First-principles data

crystal	symmetry	case	method	result
AuMoTa	Cmmm, no. 65	-	r2SCAN	D(E) averaged from about 0.4 eV below to about 0.4 eV above E_F 0.619 states/eV per atom; largest normal-mode wavenumber at the simulation cell's Brillouin-zone center 237.8 cm-1
Cu4NiZr	F-43m, no. 216	-	r2SCAN+rVV10	heat of formation -0.16 eV atom⁻¹
YFrO2	P6_3/mmc, no. 194	-	PET-MAD-S 1.6 (machine-learned potential)	elastic tensor component C44 10.16 GPa; polycrystalline Poisson's ratio ν (Hill average) 0.344; aggregate compressional wave velocity V_P 4.303 km/s; speed of sound (shear waves, polycrystal) 2.097 km/s; Θ_D (elastic) 260.0 K
Ga6InP7	R3m, no. 160	-2% isotropic strain within the (0001) plane	r2SCAN+rVV10	V/N 20.2 Å3/atom
ScZn3S4	Cmmm, no. 65	keeping the Mg3ScS4 lattice	PBEsol	electron-phonon coupling constant λ 0.402; average distance an electron travels between collisions at room temperature 6.099 nm
Hg4S3Te	P3m1, no. 156	-	PET-OMAD-S (machine-learned potential)	heat of formation -0.15 eV atom⁻¹
Pt2TiS2Se4	P3m1, no. 156	under 4 GPa pressure	r2SCAN+D3(BJ)	D(E) averaged from about 0.2 eV below to about 0.2 eV above E_F 0.225 states/eV per atom
TiIrAgAl6	P4mm	on the lattice of TiIrCuAl6	PBEsol	D(E) averaged from about 0.2 eV below to about 0.2 eV above E_F 0.393 states/eV per atom
AlS	P6_3/mmc, no. 194	under 3 GPa pressure	HSE06+D3	lowest optical-branch frequency at the BZ center (negative for an imaginary mode) 38.32 cm-1
LuAlBr6	C2	-	HSE06+D3	V/N 31.7 Å3/atom
Ga4Ta4Sc3Hf	I4mm, no. 107	-	PBEsol	lowest optical-branch frequency at the BZ center (negative for an imaginary mode) 51.87 cm-1
SnS	Pnma	-1.2% uniaxial strain along [001]	optB86b-vdW	E(ε) − E(0) 0.279 meV per atom; longitudinal stress in uniaxial tension (+) or compression (−) -0.294 GPa